Simulation summary

crystal & symmetry & case & theory & remark & result & experiment \\
\hline
Sb$_2$GaAl$_2$As$_5$ & No. 8 & - & DFT-PBEsol & - & mean nearest-neighbour (NN) distance of antimony for a coordination number of 4 2.787 Å & - \\
In$_3$As$_2$Sb(11-20) slab & No. 156 & 6.6 Å thick layer & DFT-PBEsol & - & CBM depth below vacuum 4.53 eV & - \\
MnP-type PdSi & No. 62 & - & DFT-PBEsol & doubtful: it includes the strain energy of another functional's geometry & formation energy -0.60 eV per atom & formation enthalpy = -57.7 kJ/mol (298 K) \\
CrB-type ZrNi(001) slab & - & 6.0 Å thick layer & DFT-PBEsol & - & density of states within about 0.2 eV of the Fermi energy 1.055 states/eV per atom & - \\